DFT results

According to r2SCAN+rVV10, monoclinic InLaCs$_{2}$Br$_{6}$ (P2$_{1}$/c) has a modulus of the lanthanum nuclear quadrupole coupling e²Qq/h of 12.1 MHz, a highest La NQR frequency of 2.48 MHz, a principal component of the electric field gradient at the indium site of 1.62 ×10²¹ V/m², a (V$_{xx}$ − V$_{yy}$)/V$_{zz}$ at the In site of 0.31, a modulus of the indium nuclear quadrupole coupling e²Qq/h of 30.3 MHz and a highest In NQR frequency of 5.01 MHz.
At the r²SCAN level, monoclinic Tm$_{2}$Na$_{2}$B$_{2}$TeO$_{10}$ (P2$_{1}$/c) shows a modulus of the boron nuclear quadrupole coupling e²Qq/h of 2.64 MHz, a highest B NQR frequency of 1.36 MHz, a principal component of the electric field gradient at the tellurium site of 15.5 ×10²¹ V/m² and a (V$_{xx}$ − V$_{yy}$)/V$_{zz}$ at the Te site of 0.30.